DFT results

BaSrCa2As2O (space group I4mm, no. 107) | DFT-PBEsol | B0 52 GPa
NbCu2Al (space group P4mm, no. 99) | MACE-MPA-0 (machine-learned potential) | B0 154 GPa
Sr2Au (space group Fm-3m, no. 225) | N12 | B0 23 GPa
Ta6AgPd3 (space group Amm2, no. 38) | EAM (force field) | B0 157 GPa
Cd8S7O (space group P3m1, no. 156) | PET-MAD-S 1.6 (machine-learned potential) | B0 65 GPa
Ba2SrGa2 (space group P-3m1, no. 164) | MACE-MPA-0 (machine-learned potential) | B0 15 GPa
Ba2CaSbBr2Cl (space group P4/mmm, no. 123) | hybrid DFT (HSE06) | B0 26 GPa
BaSrZnAg (space group F-43m, no. 216) | HISS | B0 23 GPa